| Compound | Space group | Functional | Crystal density [g/cm3] | Mean nearest-neighbour distance [Å] | a [Å] | b-axis lattice constant [Å] | c [Å] | β (conventional cell) [°] |
|---|---|---|---|---|---|---|---|---|
| Ag2Au2SnPbO4 | No. 5 | DFT-r2SCAN | 9.559 | 2.096 | 8.388 | 9.103 | 6.051 | 131.3 |